Formula, Space group, System, Method, Result
Ni₂YSi₂, No. 139, -, PBE, density of electronic states g(E) within roughly 0.4 eV on either side of the Fermi level 0.619 states/eV per atom
FeCoSi, P-3m1, "Ga substituting for Fe (site 2 of 2), under -1.2% of biaxial strain in the (0001) plane (on the ordered crystal's own axes), 25% Ga", WC, density of electronic states g(E) within roughly 0.4 eV on either side of the Fermi level 0.660 states/eV per atom; DOS spin polarization near E_F 3.23 %; M_tot per cell 7.107 μ_B; max. atomic spin moment m_s 2.730 μ_B
CsCl-type CuSc, -, -, LDA, density of electronic states g(E) within roughly 0.4 eV on either side of the Fermi level 0.798 states/eV per atom
Al₅Ni₂, No. 194, "Co-for-Ni substitution (9-fold site), 1 in 8", r²SCAN, density of electronic states g(E) within roughly 0.4 eV on either side of the Fermi level 0.331 states/eV per atom